Simulation summary

formula  theory  averaged hole mass from the r2SCAN meta-GGA [m₀]  electron density-of-states effective mass [m₀]  lightest principal electron mass [m₀]  m*e along the heaviest axis [m₀]  vertical energy gap from the conduction band edge to the next band up [eV]  m*_DOS,h [m₀]
double perovskite MgBa2TeO6  a calculation of effective masses (r2SCAN on HSE06's structure, without spin-orbit coupling)  2.13  0.38  0.38  0.38  2.64  7.03